## Cs2NaTlF6 in Fm-3m
DFT (r2SCAN) results
mean vibrational wavenumber of the Cs sublattice: 68 cm⁻¹
mean vibrational wavenumber of the Na sublattice: 192 cm⁻¹
mean vibrational wavenumber of the Tl sublattice: 119 cm⁻¹
mean vibrational wavenumber of the F sublattice: 220 cm⁻¹

## ZrGeSe3S in Cmc21, at 300 K
r2SCAN+rVV10 results
median v_g of heat-carrying phonons along the κ_max direction: 2.0 km/s
median lifetime of heat-carrying phonons along the direction of highest thermal conductivity: 20 ps

## ordered Sr0.25Ca0.75Se in Cmmm
r2SCAN and r2SCAN+rVV10 results
low-frequency dielectric constant: 10.8

## K3GaO3 in C2/m
DFT (r2SCAN) results
centre wavenumber of the strongest Raman band: 649 cm⁻¹
percentage of the total Raman spectral area in the strongest line: 31
Raman scattering efficiency of the most intense mode: 36 ×10⁻⁹ per cm per sr
spectrally integrated Raman efficiency (all bands): 120 ×10⁻⁹ per cm per sr
average high-frequency dielectric constant ε_∞: 2.76

## C4H14F2N2O10P2U2 in P-1
r2SCAN+rVV10 results
mean vibrational wavenumber of the N sublattice: 783 cm⁻¹
mean vibrational wavenumber of the H sublattice: 1716 cm⁻¹
mean vibrational wavenumber of the U sublattice: 146 cm⁻¹
mean vibrational wavenumber of the C sublattice: 840 cm⁻¹
mean vibrational wavenumber of the P sublattice: 579 cm⁻¹
mean vibrational wavenumber of the O sublattice: 446 cm⁻¹

## Zn3(AsO4)2 (trizinc diarsenate) in P2_1/c
DFT (r2SCAN) results
percentage lattice strain Δa/a at 1% volume dilatation: -0.02
axial strain ε_b (%) at a volume strain of 1%: 0.43
percent change in lattice parameter c per 1% change in volume: 0.32

## Sc5C in R-3m
DFT (r2SCAN) results
minimum Sc–C interatomic distance: 2.28 angstrom
nearest-neighbour Sc–Sc distance: 3.11 angstrom

## CoAlCr4S8 in F-43m
r2SCAN and HSE06 results
remark: signs depend on the cell's orientation
piezoelectric modulus d14: -3.4 pC/N

## CaRhF5 in C2/c
DFT (r2SCAN) results
remark: has imaginary modes; without LO-TO splitting
maximum zone-center phonon frequency (no LO-TO splitting): 604 cm⁻¹

## GeAs2Se4 in R-3m, holes
HSE06 + spin-orbit coupling results
thermopower S with 1e+18 carriers/cm³ at 900 K: 163 μV/K
thermopower S with 1e+19 carriers/cm³ at 900 K: 498 μV/K
thermopower S with 1e+20 carriers/cm³ at 900 K: 329 μV/K
thermopower S with 1e+21 carriers/cm³ at 900 K: 140 μV/K

## CaZn2As2 in P-3m1
DFT (r2SCAN) results
average static dielectric constant: 19.1
average polar phonon energy: 30 meV
mean energy of the phonon modes ⟨E_ph⟩: 19 meV

## La3AuGeSe7 in P6_3, at T = 600 K
r2SCAN+rVV10 results
lattice thermal conductivity along the a axis within a single 100 nm grain: 0.60 W m⁻¹ K⁻¹
lattice thermal conductivity along the b axis within a single 100 nm grain: 0.60 W m⁻¹ K⁻¹
lattice contribution to the thermal conductivity along c within one grain of size 100 nm: 0.85 W m⁻¹ K⁻¹

## ThAs2 (thorium diarsenide) in Pnma, n-type carriers
HSE06 + spin-orbit coupling results
thermopower S with 1e+18 carriers/cm³ at 300 K: 23 μV/K
thermopower S with 1e+19 carriers/cm³ at 300 K: 21 μV/K
thermopower S with 1e+20 carriers/cm³ at 300 K: 3 μV/K
thermopower S with 1e+21 carriers/cm³ at 300 K: -23 μV/K

## NbRhSn in F-43m
DFT (r2SCAN) results
calculated minimum direct band gap with spin-orbit coupling: 1.08 eV

## YRh3Si2 in Imma
DFT (r2SCAN) results
median phonon energy weighted by contribution to the resistivity at 77 K: 9.6 meV

## SrLaAsO in Pmc2_1
r2SCAN+rVV10 results
remark: has imaginary modes; without LO-TO splitting
maximum zone-center phonon frequency (no LO-TO splitting): 398 cm⁻¹

## CaRhIn in Pnma
DFT (r2SCAN) results
direction-averaged coefficient of linear thermal expansion (CLTE) at 300 K: 12.6 10⁻⁶/K
mean CLTE, 300 K to 1000 K: 13.0 10⁻⁶/K
coefficient of thermal expansion at 300 K in the full quasiharmonic approximation: 13.5 10⁻⁶/K
electronic contribution to the thermal expansion coefficient: 0.1 10⁻⁶/K
mean Gruneisen coefficient γ(300 K): 1.53
isochoric temperature derivative of pressure at 300 K: 2.8 MPa/K

## Rb2TeSe2 in Cmc21
r2SCAN+rVV10 results
mean on-site force constant Φ_ii of Rb: 30 N/m
mean on-site force constant Φ_ii of Te: 104 N/m
mean on-site force constant Φ_ii of Se: 68 N/m

## BaSn3O4 in P-62c, at T = 600 K
DFT (r2SCAN) results
phonon frequency below which 50% of the heat is carried for a grain size of 100 nm: 44 cm⁻¹
phonon frequency below which 90% of the heat is carried for a grain size of 100 nm: 212 cm⁻¹

## AgCoF3 in P-1
r2SCAN+U and HSE06 results
maximum polar-mode LO frequency ω_LO: 472 cm⁻¹

## YCrSeO6 in P-31c
r2SCAN+U results
vibrational free energy F_vib at T = 50 K: 77 meV atom⁻¹
vibrational free energy F_vib at T = 100 K: 76 meV atom⁻¹
vibrational free energy F_vib at T = 200 K: 69 meV atom⁻¹
vibrational free energy F_vib at T = 298 K: 56 meV atom⁻¹
vibrational free energy F_vib at T = 600 K: -17 meV atom⁻¹
vibrational free energy F_vib at T = 1000 K: -168 meV atom⁻¹

## YAgMo2O8 (silver yttrium double molybdate) in C2/m, n-type carriers
r2SCAN + spin-orbit coupling results
(PF/τ)_max (300 K): 10 ×10¹⁰ W/(m K² s)
(PF/τ)_max (600 K): 14 ×10¹⁰ W/(m K² s)
(PF/τ)_max (900 K): 16 ×10¹⁰ W/(m K² s)

## Y3ScO6 in Cmc21, electrons
r2SCAN + spin-orbit coupling results
thermopower S with 1e+18 carriers/cm³ at 600 K: -742 μV/K
thermopower S with 1e+19 carriers/cm³ at 600 K: -544 μV/K
thermopower S with 1e+20 carriers/cm³ at 600 K: -346 μV/K
thermopower S with 1e+21 carriers/cm³ at 600 K: -148 μV/K

## Nd2WO6 in P212121, at 600 K
DFT (r2SCAN) results
lattice thermal conductivity: 1.8 W m⁻¹ K⁻¹
isotopically pure κ_ph: 1.8 W m⁻¹ K⁻¹
phonon thermal conductivity κ_ph in grains of size 100 nm: 1.5 W m⁻¹ K⁻¹
lattice thermal diffusivity: 0.66 mm²/s
volumetric heat capacity at constant volume: 2.71 MJ/(m³ K)
heat-capacity-weighted anharmonic linewidth-to-frequency ratio in percent: 5.2